According to r2SCAN meta-GGA, Hf2Co3Si [P6_3/mmc] has a plasma frequency of 3.25 eV, a square root of the mean-square Fermi velocity of 2.73 ×10⁵ m/s, a λ × ρ_0 of 13.9 ×10⁻¹⁶ Ω m², a minimum plasma frequency of 2.50 eV, a Drude plasma energy (maximum over directions) of 4.38 eV and a ρ × λ (best axis) of 8.07 ×10⁻¹⁶ Ω m².
At the r²SCAN+U level, TiVO4 [P2_1/c] shows an average volume per atom of 10.7 Å3/atom.